Ce2PrPm3N6 (C2/m); r2SCAN; total magnetisation with the Pr and Pm 4f moments omitted 0.00 μB per formula unit
Ce3PrPm2N6 (C2/m); r2SCAN; total magnetisation with the Pr and Pm 4f moments omitted 0.00 μB per formula unit